DFT results

formula	space group	case	method	remark	calculated largest eigenvalue gap in the neighborhood of the Fermi level [eV]	lab value
hexagonal InGaO3	P63/mmc	P substituting for In, 1 in 8	hybrid DFT (HSE06)	doubtful	1.640	undoped InGaO3 (β-Ga2O3 type, C2/m): band gap 3.3 eV (approximate)